Computed values

Formula & Symmetry & System & Method & Electron work function [eV] \\
\hline
(100) FePt3Ga surface & C2/c & 4.4 Å film & r²SCAN+rVV10 & 5.05 \\